crystal	space group	theory	remark	result
Cd4Se3Te	R-3m	PET-MAD-S 1.6 (machine-learned potential)	without LO-TO splitting	highest zone-center phonon frequency 161 cm⁻¹
LaO6PRa2	Fm-3m	SOGGA	without LO-TO splitting	highest zone-center phonon frequency 733 cm⁻¹
Ga2In5Sb7	I-4m2	DFT (PBEsol)	-	computed band gap 0.00 eV
Ca2CuF2O2	I4/mmm	DFT (r2SCAN)	-	volume 12.7 Å³ per atom